DFT results

At the r2SCAN-L level, ruthenium metal in Fmm2 shows a computed bandgap of 0.00 eV. When Ru (hexagonal, P63/mmc) is measured, the band gap is 0 eV (a metal, no gap). According to HSE, LaYOs₄ in F4̄3m has a computed bandgap of 0.00 eV. According to HSE, CsLiCdS₂ in P3m1 has a computed bandgap of 2.49 eV. At the MS2 level, CsRbLi₄BiSb in Pmm2 (at 4 GPa) shows a computed bandgap of 1.08 eV. At the LDA level, IrPt₂Al₃ in Cmmm shows a computed bandgap of 0.00 eV. At the GGA-PBEsol level, IrSnTe₄ in C2/m (+4.5% [001] uniaxial strain, lateral dimensions fixed) shows a computed bandgap of 0.00 eV. According to HSE06+D3(BJ), 3R-Lu₂CCl₂ (at 3 GPa) has a computed bandgap of 1.62 eV. According to DD-RSH-CAM, RbKAuSb in P21/m has a computed bandgap of 1.82 eV. According to GGA-PBEsol, BaCaCu₂Zn₂ in P3̄m1 has a computed bandgap of 0.00 eV. At the OFR2 level, WNi₂ in Immm (+2% biaxial strain parallel to (001), zero out-of-plane strain) shows a computed bandgap of 0.00 eV. According to r2SCAN+SOC, VPt₂ in Cmcm has a computed bandgap of 0.00 eV. At the r²SCAN level, BaSr3Ga4In4 in Pm shows a computed bandgap of 0.00 eV. At the r²SCAN level, VZr₂TiN₄ in Cmmm (remark: doubtful) shows a computed bandgap of 0.00 eV. At the HISS level, YRh2AlGa in Fmm2 shows a computed bandgap of 0.00 eV. At the LDA level, In₄GaP₄As in Imm2 shows a computed bandgap of 0.19 eV. According to GGA-PBEsol, wurtzite SiGe in P6₃mc (biaxially strained by -1.2% in the (0001) plane) has a computed bandgap of 0.30 eV. When Si0.5Ge0.5 (alloy, amorphous) is measured, the optical gap is 1.45 eV (film, hydrogenated a-Si,Ge:H, about 50 at.% Ge, glow discharge, Tauc plot). At the HISS level, RuNi in Pmmn shows a computed bandgap of 0.00 eV. At the r²SCAN level, In2PAs in I-42d shows a computed bandgap of 0.54 eV. At the HSE level, In₄P₂BiSb in P4̄m2 shows a computed bandgap of 0.00 eV. According to GGA-PBEsol, Pd2Cu2Zn in I4/mmm has a computed bandgap of 0.00 eV. According to RS-DDH, ilmenite-type magnesium metastannate in R3̄ has a computed bandgap of 5.57 eV. Measurements on MgSnO3 (phase not stated) find an optical gap of 3.38 eV (film, direct allowed, spray-deposited from 1:1 Mg:Sn solution, annealed at 500 C, Tauc plot). According to HISS, Ca₂ZnNi₂ in C2/m has a computed bandgap of 0.00 eV. According to SCAN+rVV10, magnesium pyrovanadate in C2/m (remark: doubtful: the cells may differ in a second way, such as a distortion that only some of them made, so their differences needn't come from the stated change) has a computed bandgap of 2.80 eV. At the AK13 level, BaAs in P6̄2m shows a computed bandgap of 1.37 eV.